Simulation summary

With r2SCAN meta-GGA, we obtain for TmPtIn in P-62m (remark: metallic, and in good metals electrons carry most of the heat) an electronic contribution to the thermal conductivity at 300 K (Wiedemann–Franz law) of 19 W m-1 K-1, a B/G of 3.08, a longitudinal elastic wave velocity (vl) of 3.63 km/s, a shear sound velocity of 1.73 km/s, a Debye sound velocity vD of 1.94 km/s, a Debye temperature θD of 210 K and a minimum lattice thermal conductivity of 0.52 W m-1 K-1. With r2SCAN meta-GGA, we obtain for Sc4CS2 in Cmmm (remark: metallic, and in good metals electrons carry most of the heat) an electronic contribution to the thermal conductivity at 300 K (Wiedemann–Franz law) of 26 W m-1 K-1, a B/G of 1.40, a longitudinal elastic wave velocity (vl) of 7.36 km/s, a shear sound velocity of 4.45 km/s, a Debye sound velocity vD of 4.92 km/s, a Debye temperature θD of 555 K and a minimum lattice thermal conductivity of 1.3 W m-1 K-1. With r2SCAN meta-GGA, we obtain for CrB-type ThPt (remark: metallic, and in good metals electrons carry most of the heat) an electronic contribution to the thermal conductivity at 300 K (Wiedemann–Franz law) of 50 W m-1 K-1, a B/G of 4.78, a longitudinal elastic wave velocity (vl) of 3.40 km/s, a shear sound velocity of 1.37 km/s, a Debye sound velocity vD of 1.56 km/s, a Debye temperature θD of 159 K and a minimum lattice thermal conductivity of 0.40 W m-1 K-1. With r2SCAN meta-GGA, we obtain for ScRh2Pt in P4/mmm (remark: metallic, and in good metals electrons carry most of the heat) an electronic contribution to the thermal conductivity at 300 K (Wiedemann–Franz law) of 64 W m-1 K-1, a B/G of 1.97, a longitudinal elastic wave velocity (vl) of 5.37 km/s, a shear sound velocity of 2.95 km/s, a Debye sound velocity vD of 3.29 km/s, a Debye temperature θD of 397 K and a minimum lattice thermal conductivity of 1.0 W m-1 K-1. Calculations on Y2ZrN3 in P-3m1 with r2SCAN meta-GGA (remark: metallic, and in good metals electrons carry most of the heat) yield an electronic contribution to the thermal conductivity at 300 K (Wiedemann–Franz law) of 33 W m-1 K-1, a B/G of 1.36, a longitudinal elastic wave velocity (vl) of 7.91 km/s, a shear sound velocity of 4.82 km/s, a Debye sound velocity vD of 5.32 km/s, a Debye temperature θD of 664 K and a minimum lattice thermal conductivity of 1.7 W m-1 K-1. Calculations on Sc3ZnAl2 in P4/mmm with r2SCAN meta-GGA (remark: metallic, and in good metals electrons carry most of the heat) yield an electronic contribution to the thermal conductivity (WF law, PBEsol, 300 K) of 32 W m-1 K-1, a B/G of 1.65, a longitudinal elastic wave velocity (vl) of 6.35 km/s, a shear sound velocity of 3.68 km/s, a Debye sound velocity vD of 4.08 km/s, a Debye temperature θD of 455 K and a minimum lattice thermal conductivity of 1.1 W m-1 K-1. With r2SCAN meta-GGA, we obtain for La2Y2Rh3 in I2_13 (remark: metallic, and in good metals electrons carry most of the heat) an electronic contribution to the thermal conductivity at 300 K (Wiedemann–Franz law) of 5.6 W m-1 K-1, a B/G of 2.70, a longitudinal elastic wave velocity (vl) of 3.65 km/s, a shear sound velocity of 1.82 km/s, a Debye sound velocity vD of 2.04 km/s, a Debye temperature θD of 210 K and a minimum lattice thermal conductivity of 0.48 W m-1 K-1. With r2SCAN meta-GGA, we obtain for TiTaWRu in P4mm (remark: metallic, and in good metals electrons carry most of the heat) an electronic contribution to the thermal conductivity at 300 K (Wiedemann–Franz law) of 74 W m-1 K-1, a B/G of 2.47, a longitudinal elastic wave velocity (vl) of 5.21 km/s, a shear sound velocity of 2.67 km/s, a Debye sound velocity vD of 2.99 km/s, a Debye temperature θD of 356 K and a minimum lattice thermal conductivity of 0.94 W m-1 K-1. Calculations on BaMgIn3 in I-4m2 with r2SCAN meta-GGA (remark: metallic, and in good metals electrons carry most of the heat) yield an electronic contribution to the thermal conductivity at 300 K (Wiedemann–Franz law) of 25 W m-1 K-1, a B/G of 1.43, a longitudinal elastic wave velocity (vl) of 3.67 km/s, a shear sound velocity of 2.21 km/s, a Debye sound velocity vD of 2.44 km/s, a Debye temperature θD of 235 K and a minimum lattice thermal conductivity of 0.47 W m-1 K-1. With r2SCAN meta-GGA, we obtain for Pd5InSe in P4/mmm (remark: metallic, and in good metals electrons carry most of the heat) an electronic contribution to the thermal conductivity at 300 K (Wiedemann–Franz law) of 23 W m-1 K-1, a B/G of 3.54, a longitudinal elastic wave velocity (vl) of 4.38 km/s, a shear sound velocity of 1.98 km/s, a Debye sound velocity vD of 2.23 km/s, a Debye temperature θD of 261 K and a minimum lattice thermal conductivity of 0.71 W m-1 K-1. Calculations on MgRhPdZn in F-43m with r2SCAN meta-GGA (remark: metallic, and in good metals electrons carry most of the heat) yield an electronic contribution to the thermal conductivity at 300 K (Wiedemann–Franz law) of 150 W m-1 K-1, a B/G of 2.19, a longitudinal elastic wave velocity (vl) of 5.20 km/s, a shear sound velocity of 2.77 km/s, a Debye sound velocity vD of 3.10 km/s, a Debye temperature θD of 381 K and a minimum lattice thermal conductivity of 1.0 W m-1 K-1. Calculations on ScMgPtZn in F-43m with r2SCAN meta-GGA (remark: metallic, and in good metals electrons carry most of the heat) yield an electronic contribution to the thermal conductivity at 300 K (Wiedemann–Franz law) of 48 W m-1 K-1, a B/G of 2.39, a longitudinal elastic wave velocity (vl) of 4.53 km/s, a shear sound velocity of 2.35 km/s, a Debye sound velocity vD of 2.63 km/s, a Debye temperature θD of 305 K and a minimum lattice thermal conductivity of 0.78 W m-1 K-1. With r2SCAN meta-GGA, we obtain for BaZn3 in Pmmn (remark: metallic, and in good metals electrons carry most of the heat) an electronic contribution to the thermal conductivity at 300 K (Wiedemann–Franz law) of 17 W m-1 K-1, a B/G of 2.23, a longitudinal elastic wave velocity (vl) of 3.38 km/s, a shear sound velocity of 1.79 km/s, a Debye sound velocity vD of 2.00 km/s, a Debye temperature θD of 205 K and a minimum lattice thermal conductivity of 0.46 W m-1 K-1. Experiment gives HfN (B1, Fm-3m) a Debye temperature of 421 K (calorimetric, computed per mole of metal atoms only, low-temperature specific heat). Calculations on HfN in P6_3/mmc with r2SCAN meta-GGA (remark: metallic, and in good metals electrons carry most of the heat) yield an electronic contribution to the thermal conductivity at 300 K (Wiedemann–Franz law) of 43 W m-1 K-1, a B/G of 1.62, a longitudinal elastic wave velocity (vl) of 6.06 km/s, a shear sound velocity of 3.53 km/s, a Debye sound velocity vD of 3.91 km/s, a Debye temperature θD of 514 K and a minimum lattice thermal conductivity of 1.4 W m-1 K-1. Calculations on ScCuZnAl in F-43m with r2SCAN meta-GGA (remark: metallic, and in good metals electrons carry most of the heat) yield an electronic contribution to the thermal conductivity at 300 K (Wiedemann–Franz law) of 74 W m-1 K-1, a B/G of 1.92, a longitudinal elastic wave velocity (vl) of 5.77 km/s, a shear sound velocity of 3.20 km/s, a Debye sound velocity vD of 3.56 km/s, a Debye temperature θD of 428 K and a minimum lattice thermal conductivity of 1.1 W m-1 K-1. Calculations on Ta8Rh in I4/mmm with r2SCAN meta-GGA (remark: metallic, and in good metals electrons carry most of the heat) yield an electronic contribution to the thermal conductivity at 300 K (Wiedemann–Franz law) of 31 W m-1 K-1, a B/G of 3.18, a longitudinal elastic wave velocity (vl) of 4.32 km/s, a shear sound velocity of 2.03 km/s, a Debye sound velocity vD of 2.29 km/s, a Debye temperature θD of 263 K and a minimum lattice thermal conductivity of 0.69 W m-1 K-1. Calculations on Hf2V3Ir in R-3m with r2SCAN meta-GGA (remark: metallic, and in good metals electrons carry most of the heat) yield an electronic contribution to the thermal conductivity at 300 K (Wiedemann–Franz law) of 40 W m-1 K-1, a B/G of 2.30, a longitudinal elastic wave velocity (vl) of 5.10 km/s, a shear sound velocity of 2.67 km/s, a Debye sound velocity vD of 2.99 km/s, a Debye temperature θD of 352 K and a minimum lattice thermal conductivity of 0.91 W m-1 K-1. Calculations on LaNiP in P63/mmc with r2SCAN meta-GGA (remark: metallic, and in good metals electrons carry most of the heat) yield an electronic contribution to the thermal conductivity at 300 K (Wiedemann–Franz law) of 11 W m-1 K-1, a B/G of 2.33, a longitudinal elastic wave velocity (vl) of 5.18 km/s, a shear sound velocity of 2.70 km/s, a Debye sound velocity vD of 3.02 km/s, a Debye temperature θD of 336 K and a minimum lattice thermal conductivity of 0.82 W m-1 K-1. With r2SCAN meta-GGA, we obtain for TbPdAl in P-62m (remark: metallic, and in good metals electrons carry most of the heat) an electronic contribution to the thermal conductivity at 300 K (Wiedemann–Franz law) of 19 W m-1 K-1, a B/G of 2.88, a longitudinal elastic wave velocity (vl) of 4.26 km/s, a shear sound velocity of 2.08 km/s, a Debye sound velocity vD of 2.33 km/s, a Debye temperature θD of 257 K and a minimum lattice thermal conductivity of 0.64 W m-1 K-1. Calculations on ScZr2Bi in Cmcm with r2SCAN meta-GGA (remark: metallic, and in good metals electrons carry most of the heat) yield an electronic contribution to the thermal conductivity at 300 K (Wiedemann–Franz law) of 9.1 W m-1 K-1, a B/G of 2.15, a longitudinal elastic wave velocity (vl) of 4.18 km/s, a shear sound velocity of 2.24 km/s, a Debye sound velocity vD of 2.50 km/s, a Debye temperature θD of 257 K and a minimum lattice thermal conductivity of 0.57 W m-1 K-1. With r2SCAN meta-GGA, we obtain for YIrAl5 in P4/mmm (remark: metallic, and in good metals electrons carry most of the heat) an electronic contribution to the thermal conductivity at 300 K (Wiedemann–Franz law) of 59 W m-1 K-1, a B/G of 1.41, a longitudinal elastic wave velocity (vl) of 6.17 km/s, a shear sound velocity of 3.73 km/s, a Debye sound velocity vD of 4.12 km/s, a Debye temperature θD of 467 K and a minimum lattice thermal conductivity of 1.1 W m-1 K-1. With r2SCAN meta-GGA, we obtain for Ni2Rh2AsP in P4mm (remark: metallic, and in good metals electrons carry most of the heat) an electronic contribution to the thermal conductivity (WF law, PBEsol, 300 K) of 49 W m-1 K-1, a B/G of 2.73, a longitudinal elastic wave velocity (vl) of 5.86 km/s, a shear sound velocity of 2.90 km/s, a Debye sound velocity vD of 3.26 km/s, a Debye temperature θD of 418 K and a minimum lattice thermal conductivity of 1.2 W m-1 K-1. With r2SCAN meta-GGA, we obtain for Co3Pd in P6_3/mmc (remark: metallic, and in good metals electrons carry most of the heat) an electronic contribution to the thermal conductivity (WF law, PBEsol, 300 K) of 260 W m-1 K-1, a B/G of 2.60, a longitudinal elastic wave velocity (vl) of 5.59 km/s, a shear sound velocity of 2.82 km/s, a Debye sound velocity vD of 3.16 km/s, a Debye temperature θD of 412 K and a minimum lattice thermal conductivity of 1.2 W m-1 K-1. Calculations on Pt5AlP in P4/mmm with r2SCAN meta-GGA (remark: metallic, and in good metals electrons carry most of the heat) yield an electronic contribution to the thermal conductivity at 300 K (Wiedemann–Franz law) of 35 W m-1 K-1, a B/G of 2.95, a longitudinal elastic wave velocity (vl) of 4.62 km/s, a shear sound velocity of 2.23 km/s, a Debye sound velocity vD of 2.51 km/s, a Debye temperature θD of 303 K and a minimum lattice thermal conductivity of 0.83 W m-1 K-1.